DFT results

r2SCAN+rVV10 gives SnGaInOx glass (Sn:Ga:In = 43:36:21) (remark: a learned potential made the glass; this method failed its lab check; its conductivities tend to be low) a κAF at 600 K of 0.932 W m⁻¹ K⁻¹.
r2SCAN+rVV10 gives silicon calcium oxynitride glass (Si0.76Ca0.24O1.324N0.291) (remark: a learned potential made the glass) a minimum thermal conductivity at 300 K (Cahill-Pohl model) of 1.1 W m⁻¹ K⁻¹, a Cahill-Pohl lower limit to the thermal conductivity at high T of 1.3 W m⁻¹ K⁻¹, a longitudinal wave velocity of 6.30 km/s and a transverse speed of sound of 3.50 km/s.
r2SCAN+rVV10 predicts that amorphous Sb12Ge11As6Te71 (remark: a learned potential made the glass) has a ρ of 5.66 g/cm^3.
r2SCAN gives amorphous Fe83P12Co5 (remark: a learned potential made the glass) a harmonic cV at 100 K of 0.246 J/g·K, a harmonic cV at 150 K of 0.337 J/g·K, a harmonic cV at 200 K of 0.385 J/g·K, a harmonic cV at 250 K of 0.413 J/g·K, a harmonic cV at 300 K of 0.429 J/g·K and a harmonic cV at 400 K of 0.447 J/g·K.